First-principles data

## Mn3Co3Ga2N2 (Pmmm), -3% biaxial strain in the (100) plane
PBEsol results
longest distance from Co to its first shell of neighbours: 1.803 Å
strain normal to the (100) plane: 1.836 %